At the RPBE//rev-vdW-DF2 level, the elementary step CH3N* → CH3* + N* on the Al/Cu-terminated θ-CuAl2(101) surface shows an activation energy (Ea) relative to the adsorbed reactant state of 2.20 eV.

At the r2SCAN+rVV10 level, the reaction Si-C + H2S → Si-SH + H-C of one molecule with one Si-C bond in organosilicate glass (SiCOH) with CH2 as a quarter of its bridges (modelled as Si32C16O48H32) (at one 1.9 Å bond picked for a low product, with the attacked Si bonded to 1 O and 3 C, and the leaving C to 2 H and 2 Si at angles of 108°, 109° and 117° to the bond, in the product) (remark: the glass is a bond-switching model) shows a Bader atomic charge Q of the attacked silicon centre of 2.89 e, an atoms-in-molecules (AIM) net charge of the leaving carbon of -0.78 e, a net atomic charge of the molecule's S from Bader analysis of -0.69 e and a Bader effective charge of the H atom that undergoes transfer of 0.01 e.

At the r2SCAN ΔSCF on r2SCAN+rVV10 geometries level, an F atom (in F4W; bonded to W, and to Zr of the surface; F-W 1.99 Å, F-surface Zr 2.26 Å) of the adsorbed product of the step WF5* → WF4* + F* (earlier: WF6 dissociates at its bond to F) on clean m-ZrO2(-111) (adsorption density 0.75 nm⁻²) (remark: its lab check passed, but had no case like this; the product may have lower forms) shows a F 1s binding energy (referenced to the vacuum level of the adsorbate-free surface, calibrated to one measured line) of 690.74 eV.

According to r2SCAN+rVV10, the band of the symmetric N-C stretch of CH3 bonded to N (one mode per cell) at the reacting site after the step SiMe3(NMe2) → SiMe3* + NMe2* on Au(111) (clean) (1.2 nm² surface cell) (remark: the real surface's full reconstruction is left out; the product may have lower forms) has a mean bond distance of the stretching bonds of 1.461 angstrom and a Cartesian force constant of the bonded pair projected onto the bond axis of 18.6 eV/Å².

At the r²SCAN level, N-substituted o-HfO2 (Pca2₁, polar) with N on 3.12% of anion sites and compensating vacancies on 1.56% of O sites ((111) film, +2% biaxial, Hf32O61N2 cell, uniform switching via Pbcm (O across cation planes)) (remark: not checked against measurements) shows a barrier height for polarization switching of 193.9 meV per formula unit, an energy difference between the reversed and initial states at fixed dopant positions of 16.7 meV per formula unit and a half of the polarisation reversal 2P_s along the c-axis of 72.1 μC cm⁻².

At the transition-state theory on rev-vdW-DF2//r2SCAN+rVV10 level, the etch step (*O)2SiF(OH) + HCl(g) → (*O)2SiClF + H2O(g) (HCl replacing OH) on amorphous SiO2 surface with an OH density of 4.1 nm⁻² (starting geometry around one Si atom: Si-F bond of 1.59 Å, Si-O bonds of 1.59, 1.61 and 1.63 Å, in a cell of 1.45 nm²) (remark: r2SCAN+rVV10 missed its lab check on barriers; one patch of a glass that a learned potential made; one site of one small amorphous model; the reference surface relaxed to a lower form; the surface is metastable, as it has a lower form) shows a lg(k/s⁻¹) at 25 °C, reactant already adsorbed of -3.7, a lg(k/s⁻¹) at 250 °C, reactant already adsorbed of 3.1 and a lg(k/s⁻¹) at 600 °C, reactant already adsorbed of 6.6.

According to HSE, the point defect Au_{i} in ordered Sc0.125Al0.875N (Cm) (alloy with ordered site occupancies) has a nearest-neighbor Au-N distance (charge state +3) of 2.12 angstrom, a nearest-neighbor Au-N distance (charge state +1) of 1.96 angstrom, a nearest-neighbor Au-N distance (charge state -1) of 2.14 angstrom, a nearest-neighbor Au-N distance (charge state -2) of 2.14 angstrom and a nearest-neighbor Au-Al distance (charge state -3) of 2.19 angstrom.

At the rev-vdW-DF2 level, H atom transfer from adsorbed CH3CH(CH3)NC(CH3)NC(CH3)CH3 to the Al-terminated NiAl(100) surface, leaving CH3CH(CH2)NC(CH3)NC(CH3)CH3* (remark: not checked against measurements) shows a reaction energy relative to isolated adsorbed species, without coadsorbate interactions of -0.58 eV.